r2SCAN on HSE06 geometries predicts that a complex of a Sn-on-Ga substitution and an interstitial F atom (Sn_Ga–F_i) in GaN (charge +1, spin 1/2, about C1 symmetry, nucleus: N with 4 Ga at 1.93 to 1.96 Å, 2.74 Å from the atom with the most spin) (remark: in a test radical the isotropic part was over 25% off the all-electron value) has an isotropic ¹⁴N hyperfine coupling a of 15.8 MHz and an axial ¹⁴N hyperfine coupling b (A∥ = a + 2b) of 4.74 MHz.